1. Cl-terminated Si(001)-(2×1) with rebonded SB steps, reaction PH3(g) + Cl* → PH2* + HCl(g) (exchange with a surface group; the two bonds swap partners) at a surface Si atom that is rebonded to a step, lateral cell area of 4.73 nm²: r2SCAN+rVV10 (remark: the saddle covers only a later part of the step) zero-point vibrational energy (ZPVE) correction to the barrier height, measured from the adsorbed state -0.09 eV, ZPE(TS) − ZPE(separated reactants) -0.03 eV
2. hydrogen-passivated (2×1) reconstruction of the germanium (001) surface, outside the reaction site, reaction H2Se(g) → SeH* + H* (dissociative adsorption) at the two atoms of one dimer (bare Ge and bare Ge), lateral cell area of 2.56 nm²: r2SCAN+rVV10 zero-point vibrational energy (ZPVE) correction to the barrier height, measured from the adsorbed state -0.06 eV, ZPE(TS) − ZPE(separated reactants) 0.01 eV, zero-point energy correction to the adsorption energy before reaction 0.06 eV, change in zero-point energy from the separated reactants to the product 0.06 eV
3. bare GaAs(110) surface, reaction Zn(CH3)2(g) → ZnCH3* + CH3* (dissociative adsorption; ZnCH3 goes to the As atom and CH3 to the Ga atom) at two bonded surface atoms (bare Ga and bare As), lateral cell area of 1.35 nm²: r2SCAN+rVV10 zero-point vibrational energy (ZPVE) correction to the barrier height, measured from the adsorbed state 0.00 eV, ZPE(TS) − ZPE(separated reactants) 0.03 eV, zero-point energy correction to the adsorption energy before reaction 0.03 eV, change in zero-point energy from the separated reactants to the product 0.06 eV
4. Re(0001) with its terrace covered by 3.8 F per nm², etch step *ReF3 + *F → ReF4(g) (the Re is an adatom, and takes F from the terrace), A = 1.05 nm² per surface cell: r2SCAN+rVV10 (remark: a structure isn't fully relaxed) zero-point correction to the activation barrier (from an intermediate) -0.02 eV
5. clean anatase TiO2(001), etch step CH3F(g) → CH3 (on 1 O) + F (on 1 Ti) (CH3F breaking its C-F bond), A = 1.28 nm² per surface cell: r2SCAN+rVV10 (remark: the saddle covers only a later part of the step) ΔZPE of activation from the adsorbed state -0.07 eV, ΔZPE of the transition state relative to the separated reactants 0.00 eV
6. NiAl(110) with 6.5 Cl per nm² on its terrace, etch step *NiCl + *Cl → NiCl2(g) (the Ni is an adatom, and takes Cl from the terrace), A = 0.92 nm² per surface cell: r2SCAN+rVV10 ZPE(TS) − ZPE(IS) -0.01 eV
7. H-covered Si0.25Ge0.75(001)-2×1, reaction H* + H* → H2(g) (recombinative desorption) at the two atoms of one dimer (Si-H and Si-H), lateral cell area of 2.51 nm²: r2SCAN+rVV10 (remark: one random arrangement of the alloy) E_ZPE(TS) − E_ZPE(initial state) -0.10 eV, ZPE(separated products) − ZPE(initial state) -0.16 eV
8. amorphous SiO2 with 4.1 OH/nm², reaction O-H* + SiH3(NSi2H6) → O-SiH2(NSi2H6)* + H2 (first ligand exchange), lateral cell area of 1.45 nm²: r2SCAN+rVV10 (remark: one patch of a glass that a learned potential made) zero-point vibrational energy (ZPVE) correction to the barrier height, measured from the adsorbed state -0.14 eV, ZPE(TS) − ZPE(separated reactants) -0.09 eV, zero-point energy correction to the adsorption energy before reaction 0.05 eV, ΔZPE of reaction (separated reactants → separated products) -0.17 eV
9. bare GaP(110) surface, reaction Be (adatom) + Ga (top layer) → Be (top layer) + Ga (adatom) (an adatom's exchange into the top layer), lateral cell area of 1.25 nm²: r2SCAN+rVV10 zero-point correction to the activation barrier (from an intermediate) -0.02 eV, ZPE(final state) − ZPE(initial state) 0.01 eV
10. β-Si3N4(0001) (NH2: 6.0 nm⁻², NH: 6.0 nm⁻²), etch step (*N)2(*NH)SnF + HF(g) + H2O(g) → (*N)2SnF2···*NH2 + H2O(g) (HF adding across the Sn-N back bond (to *NH), with H2O as the proton's relay; Sn in place of the reacting Si atom), 1.50 nm² slab model: r2SCAN+rVV10 ZPE correction to Ea (adsorbed state → TS) -0.12 eV, ΔZPE (separated reactants → TS) 0.07 eV, zero-point correction ΔE_ZPE to the adsorption energy of the co-adsorbed reactant pair 0.19 eV, ΔZPE of reaction (isolated reactants to isolated products) 0.14 eV
11. otherwise hydrogen-terminated Si(001) 2x1 surface with rebonded SB-type steps, reaction CH3* + H* → CH4(g) (recombinative desorption) at two neighbouring rebonded atoms at a step's foot (Ge-CH3 and Ge-H), lateral cell area of 4.73 nm²: r2SCAN+rVV10 E_ZPE(TS) − E_ZPE(initial state) -0.10 eV
12. unpassivated Pt(111) surface, reaction Hf(NMe2)4 → Hf(NMe2)3* + NMe2* (dissociative adsorption), lateral cell area of 1.07 nm²: r2SCAN+rVV10 (remark: crowded by its periodic images; its electronic state is in doubt; the saddle covers only a later part of the step) zero-point vibrational energy (ZPVE) correction to the barrier height, measured from the adsorbed state 0.00 eV, ZPE(TS) − ZPE(separated reactants) 0.00 eV
13. monoclinic ZrO2(-111) with a bridging hydroxyl coverage of 4.5 OH/nm², reaction O-H* + Zr(NEtMe)4 → O-Zr(NEtMe)3* + HNEtMe (first ligand exchange), lateral cell area of 1.33 nm²: r2SCAN+rVV10 (remark: crowded by its periodic images) zero-point vibrational energy (ZPVE) correction to the barrier height, measured from the adsorbed state -0.10 eV, ZPE(TS) − ZPE(separated reactants) -0.08 eV
14. otherwise clean Si(001)-2×1, with one Ga atom just under the site, reaction H* + H* → H2(g) (recombinative desorption) at neighbouring atoms of two dimers in one row (Si-H and Si-H), 2.36 nm² cell: r2SCAN+rVV10 (remark: a bare dimer is flat rather than buckled in some state) E_ZPE(TS) − E_ZPE(initial state) -0.10 eV
15. otherwise clean mixed-dimer GaP(001)-(2×4) surface, reaction CH3* + H* → CH4(g) (recombinative desorption) at the two atoms of one dimer (Ga-CH3 and P-H), lateral cell area of 2.36 nm²: r2SCAN+rVV10 (remark: the surface rearranged as it relaxed) E_ZPE(TS) − E_ZPE(initial state) -0.09 eV, ZPE(separated products) − ZPE(initial state) 0.02 eV
16. otherwise clean Ge(001)-2×1, with one As atom as the first atom's partner in its dimer, reaction H* + H* → H2(g) (recombinative desorption) at neighbouring atoms of two dimers in one row (Ge-H and Ge-H), 2.56 nm² cell: r2SCAN+rVV10 E_ZPE(TS) − E_ZPE(initial state) -0.09 eV, ZPE(separated products) − ZPE(initial state) -0.14 eV
17. HfF4(100) slab, ligand transfer F* + SiCl(CH3)3 → Cl* + SiF(CH3)3, which hands Cl to a top Hf atom (originally bonded to 6 F), A = 1.52 nm² per surface cell: r2SCAN+rVV10 ΔZPE of activation from the adsorbed state -0.02 eV, ΔZPE of the transition state relative to the separated reactants 0.00 eV, zero-point correction to the adsorption energy before reaction 0.01 eV, ΔZPE of reaction (separated reactants → separated products) 0.01 eV
18. H-covered Si(001) 2×1 with one As atom bonded to the first atom as its dimer partner, reaction H* + H* → H2(g) (recombinative desorption) at neighbouring atoms of two dimers in one row (Si-H and Si-H), As site unoccupied by H, 2.36 nm² periodic cell: r2SCAN+rVV10 E_ZPE(TS) − E_ZPE(initial state) -0.10 eV, ZPE(separated products) − ZPE(initial state) -0.16 eV
19. F-terminated α-Al2O3(0001) (15.3 F/nm²), ligand transfer F* + Si(CH3)4 → CH3* + SiF(CH3)3, which hands CH3 to a top Al atom (originally bonded to 3 O and 3 F), A = 1.37 nm² per surface cell: r2SCAN+rVV10 ΔZPE of activation from the adsorbed state -0.05 eV, ΔZPE of the transition state relative to the separated reactants -0.05 eV, zero-point correction to the adsorption energy before reaction 0 eV
20. otherwise H-passivated 4H-SiC(0001) surface with bilayer-high steps, reaction SiH2Cl2(g) → SiHCl2* + H* (dissociative adsorption; SiHCl2 goes to the C atom and H to the Si atom) at an atom of a step's edge and the lower terrace's nearest (bare C and bare Si), lateral cell area of 2.62 nm²: r2SCAN+rVV10 zero-point vibrational energy (ZPVE) correction to the barrier height, measured from the adsorbed state -0.01 eV, ZPE(TS) − ZPE(separated reactants) 0.00 eV, zero-point energy correction to the adsorption energy before reaction 0.00 eV, change in zero-point energy from the separated reactants to the product 0.10 eV
21. chlorinated monoclinic HfO2(-111), with 2.3 terminal Cl and 6.9 bridging Cl per nm², etch step *HfCl3 + HCl(g) → *HfCl3-Cl + H (on 1 O) (HCl splitting its H-Cl bond), A = 1.31 nm² per surface cell: r2SCAN+rVV10 (remark: includes the strain of a crowded layer) ΔZPE of activation from the adsorbed state -0.04 eV, ΔZPE of the transition state relative to the separated reactants 0.00 eV, zero-point correction to the adsorption energy before reaction 0.04 eV, ΔE_ZPE for the reaction, from isolated reactants to product 0.14 eV
22. YF3(010) slab, ligand transfer F* + Hacac → acac* + HF, which hands acac to a top Y atom (originally bonded to 8 F), A = 1.66 nm² per surface cell: r2SCAN+rVV10 ΔZPE of activation from the adsorbed state -0.05 eV, ΔZPE of the transition state relative to the separated reactants 0.01 eV, zero-point correction to the adsorption energy before reaction 0.06 eV, ΔZPE of reaction (separated reactants → separated products) -0.05 eV
23. pristine rutile SnO2(110), ligand transfer O* + SO2Cl2 → O-SO2Cl* + Cl*, which hands Cl to a top Sn atom (originally bonded to 5 O), A = 1.29 nm² per surface cell: r2SCAN+rVV10 (remark: sensitive to the slab's thickness) ΔZPE of activation from the adsorbed state -0.03 eV, ΔZPE of the transition state relative to the separated reactants 0.00 eV, zero-point correction to the adsorption energy before reaction 0.03 eV, ΔE_ZPE for the reaction, from isolated reactants to product 0.04 eV
24. Mo(110) with its terrace covered by 8.0 F per nm², etch step *MoOF + *F → MoOF2(g) (the Mo is an adatom, and takes F from the terrace), A = 1.12 nm² per surface cell: r2SCAN+rVV10 (remark: other bonds change too) ZPE(TS) − ZPE(IS) -0.03 eV
25. clean Si0.5Ge0.5(001)-2×1, strained to the lattice of Si (−2.0%), reaction B (adatom) + Si (top layer) → B (top layer) + Si (adatom) (an adatom's exchange into the top layer), 2.36 nm² cell: r2SCAN+rVV10 (remark: one random arrangement of the alloy) E_ZPE(TS) − E_ZPE(initial state) -0.04 eV, ZPE(final state) − ZPE(initial state) 0.00 eV
26. unpassivated Ag(111) surface, reaction MoO2Cl2 → MoO2Cl* + Cl* (dissociative adsorption), lateral cell area of 1.15 nm²: r2SCAN+rVV10 (remark: the saddle may be that of another motion) ZPE correction to the activation barrier, measured from the start of the path -0.01 eV, ZPE(TS) − ZPE(separated reactants) -0.02 eV
27. unpassivated Ir(111) surface, reaction Ni(CO)4 → Ni(CO)3* + CO* (dissociative adsorption), lateral cell area of 1.02 nm²: r2SCAN+rVV10 zero-point vibrational energy (ZPVE) correction to the barrier height, measured from the adsorbed state 0.01 eV, ZPE(TS) − ZPE(separated reactants) 0.02 eV, zero-point energy correction to the adsorption energy before reaction 0.01 eV, change in zero-point energy from the separated reactants to the product 0.02 eV
28. H-covered Ge(001)-2×1, reaction PH3(g) + H* → PH2* + H2(g) (exchange with a surface group; the two bonds swap partners) at a surface Sn atom next to Ge, 2.56 nm² cell: r2SCAN+rVV10 zero-point vibrational energy (ZPVE) correction to the barrier height, measured from the adsorbed state -0.07 eV, ZPE(TS) − ZPE(separated reactants) -0.03 eV, zero-point energy correction to the adsorption energy before reaction 0.04 eV, ΔZPE of reaction (separated reactants → separated products) -0.08 eV
29. clean germanium-terminated silicon (001) surface, 2×1, reaction C (second layer) + Ge (top layer) → C (top layer) + Ge (second layer) (direct exchange between the top two layers; the two bonded atoms swap places directly, with no adatom or vacancy to help), lateral cell area of 2.36 nm²: r2SCAN+rVV10 E_ZPE(TS) − E_ZPE(initial state) -0.05 eV, ZPE(final state) − ZPE(initial state) 0.02 eV
30. bare CoSi2(111), ending in a Si-Co-Si trilayer, etch step HCl(g) → Cl (on 1 Si) + H (on 1 Co and 1 Si) (HCl breaking its H-Cl bond), 1.10 nm² cell: r2SCAN+rVV10 ΔZPE of activation from the adsorbed state -0.08 eV, ΔZPE of the transition state relative to the separated reactants -0.06 eV, zero-point correction to the adsorption energy before reaction 0.02 eV, ΔE_ZPE for the reaction, from isolated reactants to product 0.04 eV